First-principles data

At the rev-vdW-DF2//r2SCAN+rVV10 level, the reaction O-[C4H12NSi]* + HfCl4 → O-HfCl3* + [C4H12NSi]Cl at a full inhibitor layer of bis(dimethylamino)dimethylsilane (bound by SiMe2(NMe2)2 + H* → SiC4H12N* + C2H7N; 2.0 per nm²) on a-MoO3 with 4.1 OH/nm² (Mo native oxide model) (surface cell area 1.46 nm²) (remark: not checked against measurements; an unconfirmed saddle; one patch of a glass that a learned potential made) shows a saddle-point energy relative to the isolated reactants of 0.15 eV and an E_a from the adsorbed state of 1.04 eV.

According to transition-state theory on optB88-vdW//r2SCAN+rVV10, the reaction N-H* + RuCp2 → N-Ru(C5H5)* + CpH (RuCp2 = bis(cyclopentadienyl)ruthenium) on α-cristobalite SiO2(101) with 4.9 NH2 per nm² (1.63 nm² cell, gas at 10 Pa) (remark: r2SCAN+rVV10 missed its lab check on sticking probabilities; a higher saddle may lie on the way; the slab has a lower form; the surface is metastable, as it has a lower form) has an Arrhenius parameter E_a for the rate constant from the adsorbed state at 250 °C of 2.25 eV, a common logarithm of the forward reaction rate coefficient (per second, from the adsorbed state) at 250 °C of -9.5, a log10(k_−1/s⁻¹) for the reverse step at 250 °C of 8.0 and a log10 of the reaction probability per impingement at T = 250 °C of -18.5.

According to optB88-vdW//r2SCAN+rVV10, the reaction C4H11OSi* → CH2* + C3H9OSi* at a full inhibitor layer of methoxytrimethylsilane (bound by SiMe3(OMe) → SiC4H11O* + ½ H2; 2.5 per nm²) on clean ruthenium (0001) surface (surface cell area 1.57 nm²) (remark: r2SCAN+rVV10 missed its lab check on layers' densities and losses; an unconfirmed saddle; some of the layer's molecules broke further as it was packed) has an activation energy E_a of 0.23 eV.

At the r2SCAN+rVV10 level, the reaction Mo(C6H6)2 → Mo(C6H6)* + C6H6* on bare cubic TaN(100), distorted (surface cell area 1.54 nm²) (remark: this method missed its lab check on barriers; a lower, reacted state exists; a structure isn't fully relaxed; from a constrained structure, not a true saddle; the ideal slab's distortion is peculiar to this cell) shows an E_a from the adsorbed state of 0.00 eV.

At the transition-state theory on HSE06-D3(BJ)//r2SCAN+rVV10 level, the reaction Mo(CO)6 → Mo(CO)5* + CO on Si(110), with one H on each top Si atom (1.25 nm² cell, gas at 10 Pa) (remark: r2SCAN+rVV10 missed its lab check on sticking probabilities) shows an Arrhenius parameter E_a for the rate constant from the adsorbed state at 250 °C of 1.41 eV, a common logarithm of the forward reaction rate coefficient (per second, from the adsorbed state) at 250 °C of -0.4, a log10(k_−1/s⁻¹) for the reverse step at 250 °C of 4.1 and a log10 of the reaction probability per impingement at T = 250 °C of -13.9.

At the transition-state theory on r2SCAN+rVV10 level, Mo(CO)6 adsorbed on a full inhibitor layer of N,N-dimethylaniline (bound by PhNMe2 → C8H10N* + ½ H2; 2.2 per nm²) on bare (100) face of TiN (supercell area 1.78 nm², p_gas = 10 Pa) (remark: not checked against measurements; with estimated vibrations) shows a log10(equilibrium coverage) of the molecularly adsorbed species at 250 °C, as a fraction of sites and with reactions neglected of -8.4.

At the transition-state theory on r2SCAN+rVV10 level, the reaction RuCp2 → C10H9Ru* + H* (by C-H scission, on the surface's metal atoms; RuCp2 = bis(cyclopentadienyl)ruthenium) on Mo(110)-(2×1)-O (0.5 ML, threefold hollow sites) (supercell area 1.12 nm², p_gas = 10 Pa) (remark: this method missed its lab check on sticking probabilities; assumes that the H is carried off) shows a base-10 logarithm of the per-site net rate in s⁻¹ at 150 °C, assuming no competing reactions of 1.5, a base-10 logarithm of the per-site net rate in s⁻¹ at 250 °C, assuming no competing reactions of 1.2, a base-10 logarithm of the per-site net rate in s⁻¹ at 350 °C, assuming no competing reactions of 1.1 and a base-10 logarithm of the per-site net rate in s⁻¹ at 450 °C, assuming no competing reactions of 1.0.

According to transition-state theory on optB88-vdW//r2SCAN+rVV10, MoCl5 adsorbed on a full inhibitor layer of butanethiol (bound by BuSH → C4H9S* + H*; 4.4 per nm²), less one molecule per cell, on bare NiSi(010) surface, indexed in Pnma with b as the shortest axis (supercell area 1.13 nm², p_gas = 10 Pa) (remark: not checked against measurements; the reference layer relaxed to a lower form; the slab has a lower form; with estimated vibrations) has a log10(equilibrium coverage) of the molecularly adsorbed species at 400 °C, as a fraction of sites and with reactions neglected of -1.6.

At the transition-state theory on optB88-vdW//r2SCAN+rVV10 level, the reaction Si2H6 → SiH3* + SiH3* on bare Ge(100) in the p(2×2) buckled-dimer reconstruction (supercell area 1.28 nm², p_gas = 10 Pa) (remark: r2SCAN+rVV10 missed its lab check on sticking probabilities; a higher saddle may lie on the way; a lower path may exist; an unconfirmed saddle; the product may have a lower form; with estimated vibrations) shows a base-10 logarithm of the per-site net rate in s⁻¹ at 150 °C, assuming no competing reactions of -4.3, a base-10 logarithm of the per-site net rate in s⁻¹ at 250 °C, assuming no competing reactions of -3.5, a base-10 logarithm of the per-site net rate in s⁻¹ at 350 °C, assuming no competing reactions of -2.9 and a base-10 logarithm of the per-site net rate in s⁻¹ at 450 °C, assuming no competing reactions of -2.5.

At the transition-state theory on r2SCAN+rVV10 level, MoCl5 adsorbed on a full inhibitor layer of (dimethylamino)trimethylsilane (bound by SiMe3(NMe2) + F* → C2H6N* + SiC3H9F; 2.5 per nm²) on amorphous HfO2 with 6.7 × 10¹⁴ F atoms/cm² (supercell area 1.19 nm², p_gas = 10 Pa) (remark: not checked against measurements; one patch of a glass that a learned potential made; the slab has a lower form; with estimated vibrations) shows a log10(equilibrium coverage) of the molecularly adsorbed species at 400 °C, as a fraction of sites and with reactions neglected of -6.4.

According to transition-state theory on HSE06-D3(BJ)//r2SCAN+rVV10, the reaction O-H* + MoCl5 → O-MoCl4* + HCl at a full inhibitor layer of octylphosphonic acid (bound by OctPO3H2 → OctPO3H2*; 4.5 per nm²) on amorphous Al2O3 with 7.2 OH per nm² (1.11 nm² cell, gas at 10 Pa) (remark: not checked against measurements; from a constrained structure, not a true saddle; one patch of a glass that a learned potential made; the reference layer relaxed to a lower form; the slab has a lower form; with estimated vibrations) has a common logarithm of the forward reaction rate coefficient (per second, from the adsorbed state) at 400 °C of -28.8.

At the transition-state theory on rev-vdW-DF2//r2SCAN+rVV10 level, (benzene)(1,3-cyclohexadiene)ruthenium adsorbed on a full inhibitor layer of aniline (bound by aniline → C6H6N* + ½ H2; 5.4 per nm²), less one molecule per cell, on bare Cu(111) (1.48 nm² cell, gas at 10 Pa) (remark: not checked against measurements; with estimated vibrations) shows a log10(equilibrium coverage) of the molecularly adsorbed species at 250 °C, as a fraction of sites and with reactions neglected of -9.1.

According to transition-state theory on HSE06-D3(BJ)//r2SCAN+rVV10, the reaction O-H* + MoCl5 → O-MoCl4* + HCl at a full inhibitor layer of butanethiol (bound by BuSH + OH* → C4H9S* + H2O; 5.8 per nm²) on hexagonal-phase La2O3(0001) hydroxylated to 10.0 OH groups/nm² (supercell area 1.20 nm², p_gas = 10 Pa) (remark: not checked against measurements; from a constrained structure, not a true saddle; its electronic state is in doubt; the final products' energy is unknown; the slab has a lower form; the surface has many forms, and lower ones may exist; with estimated vibrations) has a base-10 logarithm of the per-site net rate in s⁻¹ at 250 °C, assuming no competing reactions of -37.6, a base-10 logarithm of the per-site net rate in s⁻¹ at 400 °C, assuming no competing reactions of -29.6 and a base-10 logarithm of the per-site net rate in s⁻¹ at 550 °C, assuming no competing reactions of -24.4.

According to rev-vdW-DF2//r2SCAN+rVV10, the reaction Mo(cht)(CO)2* + H2 → MoH(CO)2(cht·H)* (with further changes of bonds) on amorphous Ta2O5 at an OH density of 4.7 per nm² with adsorbed Mo(cht)(CO)2*, formed by loss of CO from Mo(cht)(CO)3 (surface cell area 1.27 nm²) (remark: not checked against measurements; a higher saddle may lie on the way; one patch of a glass that a learned potential made; other bonds change too; the slab has a lower form) has an E_a from the adsorbed state of 1.62 eV and a saddle-point energy relative to the isolated reactants of 1.53 eV.

At the optB88-vdW//r2SCAN+rVV10 level, the reaction Ru(tmm)(CO)3 → Ru(tmm)(CO)2* + CO* (Ru(tmm)(CO)3 = tricarbonyl(trimethylenemethane)ruthenium) at a full inhibitor layer of pyridine (bound by pyridine → C5H4N* + ½ H2; 4.2 per nm²), less one molecule per cell, on bare Pt(111) (1.67 nm² cell) (remark: not checked against measurements; the inhibitors move aside, over an unknown barrier; the top may be a constrained point on the way into the layer) shows a saddle-point energy relative to the isolated reactants of -0.04 eV and a shift of the transition-state energy by the inhibitor, inhibited less uninhibited surface, each at its best site of 2.99 eV.

At the r2SCAN+rVV10 level, H2 adsorbed on hydroxylated monoclinic ZrO2(-111), with 4.5 bridging OH per nm², carrying the product of Mo(C6H6)2 → Mo(C6H6)* + C6H6 (surface cell area 1.33 nm²) (remark: not checked against measurements; the precursor's own reaction is doubtful) shows an adsorption energy of the intact molecule, negative when bound of -0.11 eV.

At the r2SCAN+rVV10 level, the reaction N-[C6H12BO2]* + HfCl4 → N-HfCl3* + [C6H12BO2]Cl at a full inhibitor layer of pinacolborane (bound by HBpin + H* → BC6H12O2* + H2; 1.7 per nm²), less one molecule per cell, on a-Si3N4 slab terminated by NH2 (4.3 nm⁻²) and NH (4.3 nm⁻²) (surface cell area 1.16 nm²) (remark: one patch of a glass that a learned potential made; the slab has a lower form) shows a Bader charge of the reacting N atom at the transition state of -2.13 e, a Bader charge of the reacting B atom at the transition state of 2.28 e, a Bader charge of the reacting Hf atom at the transition state of 2.51 e and a Bader charge of the reacting Cl atom at the transition state of -0.75 e.

According to transition-state theory on r2SCAN+rVV10, the reaction CH3S* + H2O → MeSH + OH* at a full inhibitor layer of methanethiol (bound by MeSH → CH3S* + ½ H2; 8.1 per nm²) on bare W(110) (1.48 nm² cell, gas at 10 Pa) (remark: this method missed its lab check on layers' densities and losses; a higher saddle may lie on the way; other bonds change too; the loss may only thin the layer) has a base-10 logarithm of the per-site net rate in s⁻¹ at 150 °C, assuming no competing reactions of -12.9, a base-10 logarithm of the per-site net rate in s⁻¹ at 250 °C, assuming no competing reactions of -10.4, a base-10 logarithm of the per-site net rate in s⁻¹ at 350 °C, assuming no competing reactions of -8.6 and a base-10 logarithm of the per-site net rate in s⁻¹ at 450 °C, assuming no competing reactions of -7.3.

According to transition-state theory on HSE06-D3(BJ)//r2SCAN+rVV10, tricarbonyl(cycloheptatriene)molybdenum adsorbed on w-CoO(0001) with a bridging OH density of 5.7 × 10¹⁴ cm⁻² (Co native oxide model) (supercell area 1.40 nm², p_gas = 10 Pa) (remark: not checked against measurements; includes a rearrangement of the surface; the adsorbed molecule has a nearly broken bond) has a log10(equilibrium coverage) of the molecularly adsorbed species at 250 °C, as a fraction of sites and with reactions neglected of -2.2.

At the r2SCAN+rVV10 level, HfCl4 adsorbed on a full inhibitor layer of pyridine (bound by pyridine → pyridine*; 1.9 per nm²), less one molecule per cell, on amorphous-like RuO2 layer on Ru(0001) with 3.8 surface OH per nm² (modelling Ru's native oxide) (surface cell area 1.57 nm²) (remark: not checked against measurements; a better pose may have been missed; one patch of a glass that a learned potential made) shows an adsorption energy of the intact molecule, negative when bound of -2.73 eV.